First-principles data

We ran LDA on plutonium telluride (PuTe) in Fm-3m, cubic and found that its net moment is 2.88 μB per atom.